Computed values

- a-HfO₂ slab with 6.7 surface OH per nm², reaction [C6H6N]* + Hf(OiPr)4 → OiPr* + [C6H6N]Hf(OiPr)3 (Hf(OiPr)4 = tetraisopropoxohafnium) at a full inhibitor layer of aniline (bound by aniline + OH* → C6H6N* + H2O; 4.2 per nm²), less one molecule per cell,, supercell area of 1.19 nm²: r2SCAN+rVV10 (remark: not checked against measurements; from a constrained structure, not a true saddle; one patch of a glass that a learned potential made) saddle-point energy relative to the isolated reactants -0.49 eV